tetragonal Tl2CdSiSe4 (#121) was studied in r2SCAN+rVV10, where its volume per atom equals 27 A^3/atom. Within r2SCAN meta-GGA, Y6Ni8Zn15 (Fm-3m) is found to have a volume per atom of 16 A^3/atom. orthorhombic MgFeCrO4 (#74) was studied in DFT (PBE), where its net magnetic moment μ equals 0.3 Bohr magnetons per atom. Within DFT (PBE), orthorhombic Li3TaO4 (#31) is found to have a ρ of 4.74 g/cm^3, a formation energy ΔEcp relative to the most competing phases of 9 meV atom⁻¹ and a crystal binding energy relative to isolated atoms of 5.68 eV atom⁻¹. Within DFT (PBE), hexagonal ScNi3Zn2 (#191) is found to have a ρ of 6.88 g/cm^3, a formation energy ΔEcp relative to the most competing phases of 39 meV atom⁻¹, a crystal binding energy relative to isolated atoms of 3.78 eV atom⁻¹ and an electronic density of states at the Fermi level N(EF) of 0.55 per eV per atom. Within DFT (PBE), thiospinel LiTi2S4 is found to have a net magnetic moment μ of 0.1 Bohr magnetons per atom. cubic Ba2CrTaO6 (#225) was studied in r2SCAN+U, where its volume per atom equals 13 A^3/atom. Within r2SCAN meta-GGA, tetragonal ThMnGe (#129) is found to have a μ_0M (r2SCAN) of 0.00 T.